DFT results

* La3Cu2Al3 (P2_1/m, monoclinic), Zn substituting for Al (9-fold site), 1 in every 12 substituted: PET-MAD-S 1.6 (machine-learned potential) substitution energy 0.15 eV
* Zr5Te6 (P-3m1, trigonal), Lu substituting for Zr (site 1 of 4), 1 in every 15 substituted: GAM (remark: doubtful: it includes the strain energy of another functional's geometry) substitution energy 0.17 eV
* Ta3W4Mo2 (P-3m1, trigonal): r2SCAN+SOC energy of formation -0.08 eV per atom
* Ba2Sr2Pd (P4/mmm, tetragonal), neutral Pd vacancy, 30-atom supercell, referenced to the pure elements: SevenNet-l3i5 (machine-learned potential) defect formation energy 0.55 eV